Simulation summary

DFT-PBE predicts that the (100) surface of monoclinic Al-Pb compound AlPb in C2/m (film 21.1 angstroms in thickness) has a DOS within ~0.2 eV of E_F of 0.473 states/eV per atom.

PBE+D3(BJ) predicts that a neutral missing Ti atom (VTi) (site 1 of 2) in trigonal ordered Hf0.2Ti0.8Se2 in P-3m1 (45-atom host supercell) has a mean radial shift ⟨Δr⟩ of the defect's first neighbours (negative if inward) of -0.111 Å and a greatest distance moved by any host atom of 0.147 Å.

DFT-PBEsol predicts that the (001) surface of titanium nitride (TiN) (film 19.1 angstroms in thickness) (remark: doubtful: it includes the strain energy of another functional's geometry) has a specific surface energy of 1.5 J/m^2.

DFT-PBEsol predicts that orthorhombic ordered CoGe0.25Si0.75 in Amm2 has a DOS within ~0.4 eV of E_F of 0.705 states/eV per atom, a spin polarisation of the electronic states near the Fermi level of -4.87 % and a maximum local spin moment of 0.454 μB.

DFT (r2SCAN) predicts that Te substituting for Bi in Ga2SbBi in R3m (25% Te) has a DOS within ~0.4 eV of E_F of 0.182 states/eV per atom.

BLYP predicts that the (001) surface of monoclinic Co-Pd compound CoPd in C2/m (film 4.4 angstroms in thickness) has a WF of 4.6 eV.

rSCAN gives the (11-20) surface of trigonal lithium zinc silicide (Li2ZnSi3) in P3m1 (film 8.1 angstroms in thickness) a DOS within ~0.2 eV of E_F of 0.240 states/eV per atom.

MACE-MPA-0 (machine-learned potential) gives the (100) surface of tetragonal ordered Sn0.5Si0.5O2 in P-42_1m (film 6.8 angstroms in thickness) a specific surface energy of 0.8 J/m^2.